First-principles data

crystal & symmetry & method & result \\
\hline
CaY2Si3O10 & P-1 & r2SCAN & principal component of the electric field gradient at the calcium site -3.91 ×10²¹ V/m²; Ca-site field-gradient asymmetry parameter 0.33; magnitude of CQ(Ca) 3.86 MHz; position of the highest-frequency peak in the calcium NQR spectrum 0.818 MHz \\
C12H14Cl4N2O2U & P-1 & r2SCAN+rVV10 & principal component of the electric field gradient at the oxygen site 0.27 ×10²¹ V/m²; O-site field-gradient asymmetry parameter 0.25; magnitude of CQ(O) 0.167 MHz; position of the highest-frequency peak in the oxygen NQR spectrum 0.049 MHz \\
Ca3MgI2Br6 & C2/m & r2SCAN+rVV10 & principal component of the electric field gradient at the magnesium site -0.79 ×10²¹ V/m²; Mg-site field-gradient asymmetry parameter 0.27; magnitude of CQ(Mg) 3.82 MHz; position of the highest-frequency peak in the magnesium NQR spectrum 1.13 MHz; principal component of the electric field gradient at the iodine site 15.3 ×10²¹ V/m²; I-site field-gradient asymmetry parameter 0.85 \\
Tm4Mn4Sn7 & I4/mmm & r2SCAN & principal component of the electric field gradient at the manganese site -1.29 ×10²¹ V/m²; Mn-site field-gradient asymmetry parameter 0.30; magnitude of CQ(Mn) 10.3 MHz; position of the highest-frequency peak in the manganese NQR spectrum 3.05 MHz \\
TlNi2Se2 & I4/mmm & r2SCAN & principal component of the electric field gradient at the thallium site 0.81 ×10²¹ V/m²; Tl-site field-gradient asymmetry parameter 0.00; principal component of the electric field gradient at the nickel site -1.75 ×10²¹ V/m²; Ni-site field-gradient asymmetry parameter 0.00; magnitude of CQ(Ni) 6.85 MHz; position of the highest-frequency peak in the nickel NQR spectrum 3.43 MHz \\
La2MnSnO6 & R-3 & r2SCAN+U & principal component of the electric field gradient at the lanthanum site 17.7 ×10²¹ V/m²; La-site field-gradient asymmetry parameter 0.00; magnitude of CQ(La) 88.4 MHz; position of the highest-frequency peak in the lanthanum NQR spectrum 18.9 MHz; principal component of the electric field gradient at the manganese site 2.00 ×10²¹ V/m²; Mn-site field-gradient asymmetry parameter 0.01 \\
Sc5NbGa6 & C2/m & r2SCAN & principal component of the electric field gradient at the niobium site 3.44 ×10²¹ V/m²; Nb-site field-gradient asymmetry parameter 0.35; magnitude of CQ(Nb) 26.6 MHz; position of the highest-frequency peak in the niobium NQR spectrum 4.39 MHz \\
Li2SrCaI6 & R3 & r2SCAN+rVV10 & principal component of the electric field gradient at the strontium site 0.93 ×10²¹ V/m²; Sr-site field-gradient asymmetry parameter 0.00; magnitude of CQ(Sr) 6.83 MHz; position of the highest-frequency peak in the strontium NQR spectrum 1.14 MHz; principal component of the electric field gradient at the calcium site 0.25 ×10²¹ V/m²; Ca-site field-gradient asymmetry parameter 0.00 \\
CsHgTe & Immm & r2SCAN+rVV10 & principal component of the electric field gradient at the cesium site -3.61 ×10²¹ V/m²; Cs-site field-gradient asymmetry parameter 0.55; magnitude of CQ(Cs) 0.300 MHz; position of the highest-frequency peak in the cesium NQR spectrum 0.062 MHz; principal component of the electric field gradient at the tellurium site 28.4 ×10²¹ V/m²; Te-site field-gradient asymmetry parameter 0.88 \\
Li3GaF6 & Pna2_1 & r2SCAN & principal component of the electric field gradient at the gallium site 1.90 ×10²¹ V/m²; Ga-site field-gradient asymmetry parameter 0.33; magnitude of CQ(Ga) 7.85 MHz; position of the highest-frequency peak in the gallium NQR spectrum 3.99 MHz \\
AgBe4SbO7 & P63mc & r2SCAN & principal component of the electric field gradient at the silver site 0.058 ×10²¹ V/m²; Ag-site field-gradient asymmetry parameter 0.00; principal component of the electric field gradient at the antimony site -0.24 ×10²¹ V/m²; Sb-site field-gradient asymmetry parameter 0.00; magnitude of CQ(Sb) 3.15 MHz; position of the highest-frequency peak in the antimony NQR spectrum 0.945 MHz \\
YAu8In2 & C2/m & r2SCAN & principal component of the electric field gradient at the yttrium site -1.75 ×10²¹ V/m²; Y-site field-gradient asymmetry parameter 0.28; principal component of the electric field gradient at the indium site 3.05 ×10²¹ V/m²; In-site field-gradient asymmetry parameter 0.05; magnitude of CQ(In) 57.0 MHz; position of the highest-frequency peak in the indium NQR spectrum 9.50 MHz \\
KNa2P3O6N3H3·2H2O & P-1 & r2SCAN & principal component of the electric field gradient at the potassium site 1.26 ×10²¹ V/m²; K-site field-gradient asymmetry parameter 0.59; magnitude of CQ(K) 1.84 MHz; position of the highest-frequency peak in the potassium NQR spectrum 0.974 MHz \\
ScZrNiRu & Pmmm & r2SCAN & principal component of the electric field gradient at the scandium site -1.69 ×10²¹ V/m²; Sc-site field-gradient asymmetry parameter 0.87; magnitude of CQ(Sc) 8.98 MHz; position of the highest-frequency peak in the scandium NQR spectrum 1.77 MHz; principal component of the electric field gradient at the zirconium site 3.77 ×10²¹ V/m²; Zr-site field-gradient asymmetry parameter 0.18 \\
Sc2IrZn & P4/mmm & r2SCAN & principal component of the electric field gradient at the scandium site -0.34 ×10²¹ V/m²; Sc-site field-gradient asymmetry parameter 0.00; magnitude of CQ(Sc) 1.80 MHz; position of the highest-frequency peak in the scandium NQR spectrum 0.386 MHz; principal component of the electric field gradient at the zinc site 2.18 ×10²¹ V/m²; Zn-site field-gradient asymmetry parameter 0.00 \\
Ti3Nb2B6 & Cmmm & r2SCAN & principal component of the electric field gradient at the niobium site -4.35 ×10²¹ V/m²; Nb-site field-gradient asymmetry parameter 0.68; magnitude of CQ(Nb) 33.6 MHz; position of the highest-frequency peak in the niobium NQR spectrum 5.39 MHz \\
Y3Fe2Co7 & R-3m & r2SCAN & principal component of the electric field gradient at the iron site -5.37 ×10²¹ V/m²; Fe-site field-gradient asymmetry parameter 0.00 \\
C17H20N2O & P1 & r2SCAN+rVV10 & principal component of the electric field gradient at the oxygen site -14.0 ×10²¹ V/m²; O-site field-gradient asymmetry parameter 0.45; magnitude of CQ(O) 8.66 MHz; position of the highest-frequency peak in the oxygen NQR spectrum 2.51 MHz \\
CaHAt2 & P-1 & r2SCAN+rVV10 & principal component of the electric field gradient at the calcium site 0.157 ×10²¹ V/m²; Ca-site field-gradient asymmetry parameter 0.19; magnitude of CQ(Ca) 0.155 MHz; position of the highest-frequency peak in the calcium NQR spectrum 0.033 MHz; principal component of the electric field gradient at the hydrogen site 3.23 ×10²¹ V/m²; H-site field-gradient asymmetry parameter 0.01 \\
Ba3Sr2Pt2 & C2/m & r2SCAN & principal component of the electric field gradient at the strontium site 3.73 ×10²¹ V/m²; Sr-site field-gradient asymmetry parameter 0.41; magnitude of CQ(Sr) 27.5 MHz; position of the highest-frequency peak in the strontium NQR spectrum 4.52 MHz \\
BaLaGe & P4/nmm & r2SCAN & principal component of the electric field gradient at the barium site 0.41 ×10²¹ V/m²; Ba-site field-gradient asymmetry parameter 0.09; magnitude of CQ(Ba) 2.37 MHz; position of the highest-frequency peak in the barium NQR spectrum 1.18 MHz; principal component of the electric field gradient at the lanthanum site -11.3 ×10²¹ V/m²; La-site field-gradient asymmetry parameter 0.02 \\
Tl2TiBr6 & P21/c & r2SCAN+rVV10 & principal component of the electric field gradient at the thallium site 4.26 ×10²¹ V/m²; Tl-site field-gradient asymmetry parameter 0.49; principal component of the electric field gradient at the titanium site 0.29 ×10²¹ V/m²; Ti-site field-gradient asymmetry parameter 0.39; magnitude of CQ(Ti) 1.71 MHz; position of the highest-frequency peak in the titanium NQR spectrum 0.361 MHz \\
K2FeNpO6 & Fm-3m & r2SCAN+U & principal component of the electric field gradient at the oxygen site 6.11 ×10²¹ V/m²; O-site field-gradient asymmetry parameter 0.00; magnitude of CQ(O) 3.78 MHz; position of the highest-frequency peak in the oxygen NQR spectrum 1.13 MHz \\
C14H12N2O4S & P21 & r2SCAN+rVV10 & principal component of the electric field gradient at the sulfur site 3.15 ×10²¹ V/m²; S-site field-gradient asymmetry parameter 0.07; magnitude of CQ(S) 5.29 MHz; position of the highest-frequency peak in the sulfur NQR spectrum 2.65 MHz \\
Ti(AsO4)F & C2/c & r2SCAN & principal component of the electric field gradient at the titanium site 7.35 ×10²¹ V/m²; Ti-site field-gradient asymmetry parameter 0.12; magnitude of CQ(Ti) 43.9 MHz; position of the highest-frequency peak in the titanium NQR spectrum 9.39 MHz; principal component of the electric field gradient at the arsenic site -3.01 ×10²¹ V/m²; As-site field-gradient asymmetry parameter 0.94 \\
Zr8Pt3Ag & P4/mmm & r2SCAN & principal component of the electric field gradient at the silver site -6.46 ×10²¹ V/m²; Ag-site field-gradient asymmetry parameter 0.00 \\
Ti3NiO & Cmcm & r2SCAN & principal component of the electric field gradient at the nickel site -4.62 ×10²¹ V/m²; Ni-site field-gradient asymmetry parameter 0.70; magnitude of CQ(Ni) 18.1 MHz; position of the highest-frequency peak in the nickel NQR spectrum 9.76 MHz; principal component of the electric field gradient at the oxygen site -0.99 ×10²¹ V/m²; O-site field-gradient asymmetry parameter 0.73 \\
PuP2H8Cl6 & Fm-3m & r2SCAN+rVV10 & principal component of the electric field gradient at the phosphorus site 0.00 ×10²¹ V/m²; principal component of the electric field gradient at the hydrogen site 1.66 ×10²¹ V/m²; H-site field-gradient asymmetry parameter 0.00; magnitude of CQ(H) 0.115 MHz; position of the highest-frequency peak in the hydrogen NQR spectrum 0.086 MHz; principal component of the electric field gradient at the chlorine site 4.74 ×10²¹ V/m² \\
TlInI2 & Amm2 & r2SCAN+rVV10 & principal component of the electric field gradient at the thallium site -2.16 ×10²¹ V/m²; Tl-site field-gradient asymmetry parameter 0.45; principal component of the electric field gradient at the indium site -5.76 ×10²¹ V/m²; In-site field-gradient asymmetry parameter 0.15; magnitude of CQ(In) 108 MHz; position of the highest-frequency peak in the indium NQR spectrum 17.9 MHz \\
PdPt5As & P4/mmm & r2SCAN & principal component of the electric field gradient at the arsenic site 0.78 ×10²¹ V/m²; As-site field-gradient asymmetry parameter 0.00; magnitude of CQ(As) 5.87 MHz; position of the highest-frequency peak in the arsenic NQR spectrum 2.94 MHz \\
ZnGa2Al4 & P2_1/m & r2SCAN & principal component of the electric field gradient at the zinc site -2.20 ×10²¹ V/m²; Zn-site field-gradient asymmetry parameter 0.06; magnitude of CQ(Zn) 6.50 MHz; position of the highest-frequency peak in the zinc NQR spectrum 1.95 MHz \\
CaLa2In & P4/mmm & r2SCAN & principal component of the electric field gradient at the calcium site 0.84 ×10²¹ V/m²; Ca-site field-gradient asymmetry parameter 0.00; magnitude of CQ(Ca) 0.830 MHz; position of the highest-frequency peak in the calcium NQR spectrum 0.178 MHz; principal component of the electric field gradient at the lanthanum site 12.3 ×10²¹ V/m²; La-site field-gradient asymmetry parameter 0.19 \\